## (2×2) reconstruction of clean GaAs(111)A, neutral Te atom on As's site, 1.66 nm² slab cell
r²SCAN+rVV10 results
mean length of the Te atom's bonds to the host (in the second atomic layer (a fourfold site)): 2.75 Å
mean length of the Te atom's bonds to the host (in the second atomic layer (a threefold site)): 2.65 Å
mean Te-host bond length, fourth atomic layer: 2.70 Å
mean Te-host bond distance (Te in the 6th atomic layer): 2.68 Å